First-principles data

At the scalar-relativistic r²SCAN level, an isolated pair of neutral Fe and Se atoms (lowest electronic state found, head-on collision, by centre-of-mass energy) (remark: not checked against measurements) shows a distance of closest approach (at 1000 eV) of 0.557 Å and a distance of closest approach (at 3000 eV) of 0.3896 Å.